Simulation summary

H-covered Si(110) with one H adsorbed on each first-layer Si atom, recoil ejection of SiH from the surface, kick 25° from the outward normal at a random open azimuth to the group SiH as a whole, which has 3 Si-Si bonds to the surface and whose Si lies 1.22 Å below the highest atom, 1.25 nm² cell at 0 K | r²SCAN molecular dynamics (remark: not checked against measurements) | outward translational energy of desorbed SiH (estimated, 11.61 eV recoil) 0.72 eV